Sr-doped, O-deficient tetragonal HfO2 (P42/nmc) with Sr on 6.25% of cation sites and compensating vacancies on 3.12% of O sites, lattice-matched to the polar phase's (111) plane under 0% biaxial strain, own minimum-energy orientation, cation disorder from a single Hf30Sr2O62 SQS
functional: r²SCAN+rVV10
remark: this method missed its lab check; the tetragonal cell is distorted, and is tetragonal only on average; linear only in small fields
mean static permittivity (at fixed strain): 30.5
static permittivity normal to the film (at fixed strain, with its fourfold axis at about 55° to the film's normal): 34.3
lowest principal static permittivity (at fixed strain): 22.7
middle principal static permittivity (at fixed strain): 32.8
highest principal static permittivity (at fixed strain): 36.0

polar orthorhombic (Pca21) HfO2 with Sb on 18.8% of the cation sites and compensating vacancies on 4.69% of the O sites, stress-free, one quasi-random Hf26Sb6O61 cell
functional: DFT-LDA
mean static permittivity (at fixed strain): 24.1
static permittivity along the long axis a (at fixed strain): 21.9
static permittivity along b (at fixed strain): 25.3
static permittivity along the polar axis c (at fixed strain): 25.2

rutile-type TiO2–SnO2 superlattice with (001) interfaces, 3 and 1 cation planes in turn, stress-free, space group Imma, the ideal rutile cell's axes a ≤ b, single domain at 0 K and fixed strain
functional: DFT (PBEsol)
remark: the same calculation in r2SCAN+rVV10 missed its lab check; undoped rutile TiO2 comes out much too soft
mean static permittivity: 150
static permittivity normal to the layers: 188
static permittivity along a: 132
static permittivity along b: 132
static permittivity along c: 188

monoclinic (P21/c) Hf0.5Zr0.5O2 with uncompensated vacancies on 1.56% of the O sites, clamped to the polar phase's (111) plane at +2% biaxial strain, in its own lowest orientation, one quasi-random Hf16Zr16O63 cell
functional: DFT-LDA
remark: not checked against measurements
mean static permittivity (at fixed strain): 19.7
static permittivity normal to the film (at fixed strain, with its long axis at about 55° to the film's normal, its twofold axis at about 55° to the film's normal and the normal within its obtuse angle): 20.3
mean optical permittivity: 5.53
lowest principal static permittivity (at fixed strain): 16.5
middle principal static permittivity (at fixed strain): 20.9
highest principal static permittivity (at fixed strain): 21.8

Sc-substituted polar orthorhombic Hf0.5Zr0.5O2 with Sc on 6.25% of cation sites and 1.56% of the O sites vacant to compensate it, (111) film, -1% biaxial strain, one Hf15Zr15Sc2O63 SQS
functional: DFT-LDA
remark: not checked against measurements
mean static permittivity (at fixed strain): 22.0
static permittivity normal to the film (at fixed strain): 22.3
mean optical permittivity: 5.29
static permittivity along the long axis a (at fixed strain): 19.4
static permittivity along b (at fixed strain): 23.4
static permittivity along the polar axis c (at fixed strain): 23.4

Ca-doped monoclinic HfO2 (P21/c) with Ca on 3.12% of cation sites and charge-compensating vacancies on 1.56% of O sites, lattice-matched to the polar phase's (111) plane under +1% biaxial strain, own minimum-energy orientation, cation disorder from a single Hf31CaO63 SQS
functional: DFT-LDA
remark: not checked against measurements
mean static permittivity (at fixed strain): 18.2
static permittivity normal to the film (at fixed strain, with its long axis at about 55° to the film's normal, its twofold axis at about 55° to the film's normal and the normal within its obtuse angle): 19.5
mean optical permittivity: 5.10
lowest principal static permittivity (at fixed strain): 15.9
middle principal static permittivity (at fixed strain): 18.7
highest principal static permittivity (at fixed strain): 19.9

Sr-substituted polar orthorhombic HfO2 with Sr on 3.12% of cation sites and 1.56% of the O sites vacant to compensate it, (001) film, +1% biaxial strain, one Hf31SrO63 SQS
functional: DFT (PBEsol)
remark: not checked against measurements
mean static permittivity (at fixed strain): 23.6
static permittivity normal to the film (at fixed strain): 23.9
mean optical permittivity: 5.07
static permittivity along the long axis a (at fixed strain): 21.0
static permittivity along b (at fixed strain): 25.8
static permittivity along the polar axis c (at fixed strain): 23.9

Ce:HfO2 (tetragonal P42/nmc, 12.5 cat.% Ce, clustered on adjacent cation sites), relaxed lattice, Hf28Ce4O64 simulation cell
functional: DFT (PBEsol)
remark: the same calculation in r2SCAN+rVV10 missed its lab check; the tetragonal cell is distorted, and is tetragonal only on average; the cell is held, and may deform if free; functionals disagree widely
mean static permittivity (at fixed strain): 83.9
lowest principal static permittivity (at fixed strain): 21.4
middle principal static permittivity (at fixed strain): 81.2
highest principal static permittivity (at fixed strain): 149.1

perovskite cell of 4 SrTiO3 units with 1 of its titanium atoms replaced by zirconium, epitaxial (110) film, 0% misfit strain, single-domain P1 phase, pseudocubic frame with a ≤ b, at 0 K and constant strain
functional: r²SCAN+rVV10 with PBEsol's Born charges and ε∞
remark: this method missed its lab check; for one orientation of the dopants; the cell is polar, so this may be a frozen ferroelectric's response; omits the quantum motion that keeps real SrTiO3 non-polar
mean static permittivity: 80.8
static permittivity normal to the film: 82.3
static permittivity along a: 90.8
static permittivity along b: 97.7
static permittivity along c: 53.7

Gd-doped, O-deficient tetragonal HfO2 (P42/nmc) with Gd on 12.5% of cation sites and compensating vacancies on 3.12% of O sites, lattice-matched to the polar phase's (001) plane under -2% biaxial strain, own minimum-energy orientation, cation disorder from a single Hf28Gd4O62 SQS
functional: r²SCAN+rVV10
remark: this method missed its lab check; the tetragonal cell is distorted, and is tetragonal only on average
mean static permittivity (at fixed strain): 28.2
static permittivity normal to the film (at fixed strain, with its fourfold axis along the film's normal): 27.0
lowest principal static permittivity (at fixed strain): 26.4
middle principal static permittivity (at fixed strain): 28.3
highest principal static permittivity (at fixed strain): 30.0

t-phase (P42/nmc) ZrO2 with Al dopants on 6.25% of cation sites and both compensating (1.56%) and uncompensated (3.12%) vacancies on the O sublattice, stress-free, Zr30Al2O61 SQS supercell, one configuration
functional: DFT-LDA
remark: the same calculation in r2SCAN+rVV10 missed its lab check
mean static permittivity (at fixed strain): 36.9
lowest principal static permittivity (at fixed strain): 23.0
middle principal static permittivity (at fixed strain): 40.4
highest principal static permittivity (at fixed strain): 47.2

HfO2, tetragonal, S.G. P42/nmc, cation sites 6.25% Al and 6.25% Nb, lattice-matched to the polar phase's (001) plane under 0% biaxial strain, own minimum-energy orientation, cation disorder from a single Hf28Al2Nb2O64 SQS
functional: DFT (PBEsol)
remark: the same calculation in r2SCAN+rVV10 missed its lab check; the tetragonal cell is distorted, and is tetragonal only on average
mean static permittivity (at fixed strain): 24.7
static permittivity normal to the film (at fixed strain, with its fourfold axis in the film's plane): 29.8
lowest principal static permittivity (at fixed strain): 17.3
middle principal static permittivity (at fixed strain): 26.9
highest principal static permittivity (at fixed strain): 30.0